Compound  System  Method  Remark  ⟨ICOHP⟩ of I–W bonds, added I bound to 3 W [eV]  Mean iodine–tungsten bond order (ICOBI) for added iodine bound to 3 W
bare W(110) following iodine adsorption, 7.1 × 10¹⁴ cm⁻² I added  cell area 0.85 nm²  r2SCAN+rVV10  from a provisional projection  -1.84  0.33